First-principles data

At the SevenNet-l3i5 (machine-learned potential) level, Cr₃WSi₈ in C222, #21 (remark: doubtful: the cell and its end members may not have kept one structure) shows an energy of mixing from CrSi2 and WSi2 in the Fddd structure of 24.71 meV/atom.